Computed values

InGaZnO$_4$ in the amorphous phase, O atom (bonded to 1 Ga and 2 Zn; 3.19 Å from the defect) at an O vacancy holding one H (charge +1; as H on metal; the missing O was bonded to 1 In, 1 Ga and 1 Zn; nearest metals Ga at 2.0 Å, Zn at 2.0 Å, In at 2.5 Å, Zn at 3.2 Å and In at 3.4 Å) by r²SCAN (remark: not checked against measurements; a learned potential made the glass; without the cell's charged background, about 0.2 eV higher per unit of positive charge; with the core hole its sign may differ) -> initial-state O 1s core-level binding energy shift relative to the O average in the defect-free film -0.60 eV, defect-induced initial-state shift in the O 1s binding energy of the same atom -0.39 eV